PbN3Br in P21/m (on the lattice of PbN3Cl) was studied in GW (G0W0 from r²SCAN), where its calculated band-gap energy equals 4.24 eV.